Simulation summary

[AM05] cubic CaSiO3 perovskite in Pm-3m: harmonic mean of the directional hole effective masses = 0.858 mₑ
[DFT (r2SCAN)] ordered CsCaAs0.25P0.25Sb0.5 in Aem2, at 4.5 GPa: harmonic mean of the directional hole effective masses = 1.556 mₑ
[DFT (r2SCAN)] CsGeBiI6 in P312 (remark: doubtful): harmonic mean of the directional hole effective masses = 6.330 mₑ
[HLE16] Ge2ZnO3 in P21/m: harmonic mean of the directional hole effective masses = 1.201 mₑ
[BLYP] anti-La2O3-type Mg3N2, -1.5% biaxial strain in the (11-20) plane: harmonic mean of the directional hole effective masses = 0.446 mₑ, strain energy = 3.167 meV atom⁻¹, average of the two in-plane principal stresses (tension taken as positive) = -2.883 GPa
[r²SCAN+D3(BJ)] ordered Ga0.875Al0.125Te0.25Se0.75 in P3m1, +2% uniaxial strain along [1-100], other dimensions held: harmonic mean of the directional hole effective masses = 0.333 mₑ, strain energy = 2.776 meV atom⁻¹, uniaxial stress (+ tensile, − compressive) = 1.839 GPa
[DFT (PBEsol)] ordered In0.4Al0.6P in R3m, +1% biaxial strain in the (0001) plane: harmonic mean of the directional hole effective masses = 0.294 mₑ, strain energy = 2.214 meV atom⁻¹, average of the two in-plane principal stresses (tension taken as positive) = 1.590 GPa
[DFT (r2SCAN)] CdMnS2 in Cm (remark: doubtful): harmonic mean of the directional hole effective masses = 0.632 mₑ
[DFT-LDA] ordered In0.2Al0.8P0.2As0.8 in R3m: harmonic mean of the directional hole effective masses = 0.243 mₑ
[DFT (r2SCAN)] La3NOS2 in C2/m (remark: doubtful): harmonic mean of the directional hole effective masses = 3.293 mₑ
[DFT-LDA] ordered BiSn0.5Ge0.5SbTe4 in Pm: harmonic mean of the directional hole effective masses = 0.114 mₑ
[rVV10] Si2H7NS in Cc, +1.5% biaxial strain in the (001) plane, other dimensions held (remark: doubtful): harmonic mean of the directional hole effective masses = 1.984 mₑ